| Formula | Symmetry | System | Theory | Remark | Result |
|---|---|---|---|---|---|
| CoSi2 | Fm-3m | point defect Na(i) | r²SCAN | not checked against measurements | solution energy (against bulk Na) 3.03 eV |
| Al dissolved interstitially in amorphous silicon nitride SiN:H with 20% H | - | charge +3, Fermi level at mid-gap, mean over cells' lowest sites | r²SCAN | not checked against measurements; the glass is a bond-switching model; the guest binds to a flaw of the glass in some cells | solution energy (against bulk Al) 2.70 eV; solution energy (against a free Al atom) -0.89 eV |
| Al3Sc | Pm-3m | interstitial I, most stable site, I takes a site of Al and pushes that atom out, I next to 10 Al and 4 Sc, host Al displaced off the lattice sites, I taken from HI with release of H2 | RPBE on rescaled r2SCAN geometries | not checked against measurements; the small cell strains the interstitial, raising its energy | solution energy (without zero-point energy) 5.44 eV; solution energy (with zero-point energy from r2SCAN) 5.46 eV |
| VN | P-6m2 | W on V's site | RPBE on r2SCAN geometries | not checked against measurements | solution energy (against bulk W and bulk V) 1.19 eV |
| BPSG dielectric containing three boron and two phosphorus atoms per 14 silicon atoms (represented by Si28B6P4O75) | - | one Ar atom, at one cell's lowest site, centred 3.01 Å from the nearest atom of the undisturbed glass, closest contact Ar to O 3.09 Å | r2SCAN on r2SCAN+rVV10 geometries | not checked against measurements; the glass is a bond-switching model | solution energy (from the free gas, negative if bound) -0.03 eV |
| Ti5Si3 | P6_3/mcm | point defect Ag(Si) | PBEsol on r2SCAN geometries | not checked against measurements | solution energy (against bulk Ag and bulk Si) 2.94 eV |
| RuAl | Pm-3m | Ag on Ru's site | PBEsol on r2SCAN geometries | not checked against measurements | solution energy (against bulk Ag and bulk Ru) 0.45 eV |
| Mo3Al | Pm-3n | interstitial H, most stable site, H taken from H2 gas | r2SCAN+rVV10 on rescaled r2SCAN geometries | not checked against measurements | solution energy (without zero-point energy) 0.45 eV; solution energy (with zero-point energy from r2SCAN) 0.53 eV |
| H-free a-SiO_xC_y with 9 at.% C (cell composition Si42C10O64) | - | one HCl molecule, at one cell's lowest site, centred 3.29 Å from the nearest atom of the undisturbed glass, closest contact H to O 2.17 Å | rev-vdW-DF2 on r2SCAN+rVV10 geometries | not checked against measurements; the glass is a bond-switching model; for the intact gas, which may also react with the glass | solution energy (from the free gas, negative if bound) -0.48 eV |
| an extra Sb atom in fluorosilicate glass (SiOF) with 7% F | - | charge +2, Fermi level at mid-gap, mean over cells' lowest sites | HSE06 on r2SCAN geometries | not checked against measurements; the glass is a bond-switching model | solution energy (against a free Sb atom) 2.12 eV |
| Co atom inserted into amorphous Si3N4 | - | charge +2, Fermi level at mid-gap, mean over cells' lowest sites | HSE06 on r2SCAN geometries | not checked against measurements; a learned potential made the glass; the guest binds to a flaw of the glass in some cells | solution energy (against a free Co atom) -2.07 eV |
| AlNi | Pm-3m | point defect Sn(Ni), rich limits set by the pure elements or spontaneous vacancies, ignoring other compounds | PBEsol on r2SCAN geometries | not checked against measurements | solution energy (Ni-rich, Sn from bulk Sn) 3.49 eV; solution energy (Al-rich, Sn from bulk Sn) 2.37 eV |
| Ti | P6_3/mmc | point defect B(i), most stable site, B next to 6 Ti, B taken from α-rhombohedral B | r²SCAN | this method missed its lab check on heats of solution | solution energy (without zero-point energy) -0.41 eV |
| AlTi2C | P6_3/mmc | point defect B(i), most stable site, B next to 3 Al, B taken from α-rhombohedral B | PBEsol on rescaled r2SCAN geometries | not checked against measurements | solution energy (without zero-point energy) 0.29 eV |
| Cu atom inserted into amorphous LaAlO3 | - | charge 0, mean over cells' lowest sites | HSE06 on r2SCAN geometries | not checked against measurements; a learned potential made the glass; charge or spin leaves the guest in some cells | solution energy (against a free Cu atom) -0.53 eV |
| Sb atom inserted into amorphous SiO2 | - | charge +2, Fermi level at mid-gap, mean over cells' lowest sites | PBEsol on r2SCAN geometries | not checked against measurements; a learned potential made the glass | solution energy (against bulk Sb) 4.71 eV; solution energy (against a free Sb atom) 1.61 eV |
| TiAl3 | I4/mmm | Fe on Ti's site | r²SCAN | not checked against measurements | solution energy (against bulk Fe and bulk Ti) 1.49 eV |
| CuAl2 | I4/mcm | Co on Al's site | PBEsol on r2SCAN geometries | not checked against measurements | solution energy (against bulk Co and bulk Al) 0.76 eV |
| Li atom inserted into amorphous MgSiO3 | - | charge +1, Fermi level at mid-gap, mean over cells' lowest sites | r2SCAN+rVV10 on r2SCAN geometries | not checked against measurements; a learned potential made the glass; the glass settled further in some cells | solution energy (against bulk Li) -2.58 eV; solution energy (against a free Li atom) -4.20 eV |
| sp²-bonded a-BN | - | one Xe atom, at one cell's lowest site, centred 3.22 Å from the nearest atom of the undisturbed glass, closest contact Xe to B 3.23 Å | r2SCAN on r2SCAN+rVV10 geometries | not checked against measurements; the glass is a bond-switching model | solution energy (from the free gas, negative if bound) 0.01 eV |
| Ir atom inserted into amorphous HfSiO4 | - | charge +3, Fermi level at mid-gap, mean over cells' lowest sites | HSE06 on r2SCAN geometries | not checked against measurements; a learned potential made the glass | solution energy (against a free Ir atom) -1.86 eV |
| extra Zn atom in H-free amorphous silicon oxycarbide with 9% C | - | charge 0, mean over cells' lowest sites | r²SCAN | not checked against measurements; the glass is a bond-switching model | solution energy (against bulk Zn) 0.98 eV; solution energy (against a free Zn atom) -0.49 eV |
| added zinc atom in borosilicate glass with B:Si = 4:15 | - | charge 0, mean over cells' lowest sites | r2SCAN+rVV10 on r2SCAN geometries | not checked against measurements; the glass is a bond-switching model | solution energy (against bulk Zn) 1.32 eV; solution energy (against a free Zn atom) -0.37 eV |
| additional Sr atom in carbon-doped oxide (SiCOH) with one methyl per Si atom | - | charge +1, Fermi level at mid-gap, mean over cells' lowest sites | HSE06 on r2SCAN geometries | not checked against measurements; the glass is a bond-switching model | solution energy (against a free Sr atom) -1.50 eV |
| Zn atom inserted into amorphous AlN | - | charge +2, Fermi level at mid-gap, mean over cells' lowest sites | r2SCAN+rVV10 on r2SCAN geometries | not checked against measurements; a learned potential made the glass | solution energy (against bulk Zn) 1.51 eV; solution energy (against a free Zn atom) -0.18 eV |
| interstitial Ga in a-C:H (36 at.% H) | - | charge +1, Fermi level at mid-gap, mean over cells' lowest sites | PBEsol on r2SCAN geometries | not checked against measurements; the glass is a bond-switching model; the glass settled further in some cells | solution energy (against bulk Ga) 2.48 eV; solution energy (against a free Ga atom) -0.58 eV |
| TaC | Fm-3m | point defect Mn(Ta), rich limits set by the pure elements or spontaneous vacancies, ignoring other compounds | PBEsol on r2SCAN geometries | not checked against measurements | solution energy (Ta-rich, Mn from bulk Mn) 1.57 eV; solution energy (C-rich, Mn from bulk Mn) 1.14 eV |
| PSG with a cation fraction P/(P + Si) of 1/9 (model Si32P4O74) | - | one CO molecule, at one cell's lowest site, centred 2.93 Å from the nearest atom of the undisturbed glass, closest contact C to O 2.82 Å | PBE0-D3(BJ) on r2SCAN+rVV10 geometries | not checked against measurements; the glass is a bond-switching model | solution energy (from the free gas, negative if bound) -0.25 eV |
| densified a-SiO2 with one extra Cu atom | - | charge 0, mean over cells' lowest sites | r2SCAN+rVV10 on r2SCAN geometries | not checked against measurements; the glass is a bond-switching model | solution energy (against bulk Cu) 3.20 eV; solution energy (against a free Cu atom) -0.93 eV |
| Si32C16O48H32 supercell representing OSG (SiCOH) with one CH2 bridge per three oxygen bridges | - | one He atom, at one cell's lowest site, centred 2.35 Å from the nearest atom of the undisturbed glass, closest contact He to H 2.42 Å | PBE0-D3(BJ) on r2SCAN+rVV10 geometries | not checked against measurements; the glass is a bond-switching model | solution energy (from the free gas, negative if bound) -0.03 eV |
| a-C:H with 36 at.% H (modeled as C96H54) | - | one Ne atom, at one cell's lowest site, centred 2.71 Å from the nearest atom of the undisturbed glass, closest contact Ne to H 2.72 Å | r2SCAN+rVV10 | not checked against measurements; the glass is a bond-switching model | solution energy (from the free gas, negative if bound) -0.14 eV; zero-point correction to the solution energy 0.01 eV |
| Ti2N | P4_2/mnm | H bound to the Ti vacancy, H next to 3 Ti and 1 N, including the vacancy's formation, H taken from H2 gas, removed Ti referred to the pure element | PBEsol on rescaled r2SCAN geometries | not checked against measurements | solution energy (without zero-point energy) 3.09 eV; solution energy (with zero-point energy from r2SCAN) 3.14 eV |